When CHCHO* → HCO* + CH* on Ru(0001) is calculated with harmonic transition-state theory on optB88-vdW//rev-vdW-DF2 (remark: the same calculation in rev-vdW-DF2 missed its lab check on barriers), the log₁₀ of the forward rate constant k$_f$ (s⁻¹) at 200 °C is 7.6, the log₁₀ of the forward rate constant k$_f$ (s⁻¹) at 300 °C is 8.5, the log₁₀ of the forward rate constant k$_f$ (s⁻¹) at 400 °C is 9.1 and the log10 of the reverse rate constant in s⁻¹ at 300 °C, per site at unit coverages is 6.8.

We ran harmonic transition-state theory on RPBE//rev-vdW-DF2 on the elementary step Mo(CH$_2$CHCH$_2$)$_2$* + * → Mo(CH$_2$CHCH$_2$)(CH$_2$CHCH)* + H* on Mo(110) and found that its log₁₀ of the forward rate constant k$_f$ (s⁻¹) at 200 °C is 7.5, its log₁₀ of the forward rate constant k$_f$ (s⁻¹) at 300 °C is 8.6, its log₁₀ of the forward rate constant k$_f$ (s⁻¹) at 400 °C is 9.3 and its log10 of the reverse rate constant in s⁻¹ at 300 °C, per site at unit coverages is 5.4.